r²SCAN gives PrNi4Cd (space group F-43m) a colour CIELAB (L*) of 81, a colour CIELAB (a*) of 0.00, a colour CIELAB (b*) of 12 and a colour CIELAB (C*) of 12.
r²SCAN predicts that La2Pd2Ag3 (space group C2/m) has a colour CIELAB (L*) of 74, a colour CIELAB (a*) of 2, a colour CIELAB (b*) of 6 and a colour CIELAB (C*) of 7.
r²SCAN gives Ce₂ONSe (space group No. 156) a colour CIELAB (L*) of 64, a colour CIELAB (a*) of -5, a colour CIELAB (b*) of 2 and a colour CIELAB (C*) of 5.
r²SCAN predicts that La2NiCuCd4 (space group Amm2) has a colour CIELAB (L*) of 83, a colour CIELAB (a*) of -2, a colour CIELAB (b*) of 4 and a colour CIELAB (C*) of 5.
r²SCAN predicts that rocksalt scandium monophosphide (space group No. 225) has a colour CIELAB (L*) of 70, a colour CIELAB (a*) of 0.00, a colour CIELAB (b*) of 2 and a colour CIELAB (C*) of 2.
r²SCAN gives CoNi (space group No. 12) a colour CIELAB (L*) of 86, a colour CIELAB (a*) of 0.00, a colour CIELAB (b*) of 1 and a colour CIELAB (C*) of 1.
r²SCAN predicts that Y₃Mg₃CuSn₂ (space group No. 189) has a colour CIELAB (L*) of 78, a colour CIELAB (a*) of 0.00, a colour CIELAB (b*) of 3 and a colour CIELAB (C*) of 3.
r²SCAN predicts that MgRhAg₂ (space group No. 123) has a colour CIELAB (L*) of 78, a colour CIELAB (a*) of 3, a colour CIELAB (b*) of 0.00 and a colour CIELAB (C*) of 3.
r²SCAN gives Ca₂YRh₄Sb₃ (space group No. 115) a colour CIELAB (L*) of 73, a colour CIELAB (a*) of 2, a colour CIELAB (b*) of 1 and a colour CIELAB (C*) of 3.
r²SCAN gives Ca2Pt2Ag (space group C2/c) a colour CIELAB (L*) of 73, a colour CIELAB (a*) of 0.00, a colour CIELAB (b*) of 0.00 and a colour CIELAB (C*) of 0.00.
r²SCAN gives PdCu₂Au₂ (space group No. 36) a colour CIELAB (L*) of 82, a colour CIELAB (a*) of 0.00, a colour CIELAB (b*) of 5 and a colour CIELAB (C*) of 5.
r²SCAN gives YPd₃Au₄ (space group No. 71) a colour CIELAB (L*) of 77, a colour CIELAB (a*) of -1, a colour CIELAB (b*) of -1 and a colour CIELAB (C*) of 1.